hexagonal MgAg₂ (P6₃/mmc)
functional: DFT-PBEsol
remark: doubtful: the k-mesh, or the interpolation on it, may be too coarse
electronic density of states near the Fermi level (within about 0.4 eV): 0.375 states/eV per atom

pyrite IrO₂
functional: PET-OMat-S (machine-learned potential)
remark: without LO-TO splitting
highest phonon wavenumber at q = 0 (without LO–TO splitting): 666 1/cm
lab value: IrO2 (rutile, P42/mnm): highest zone-centre phonon 752 cm⁻¹ (A1g, highest of Raman-active modes only, Raman scattering)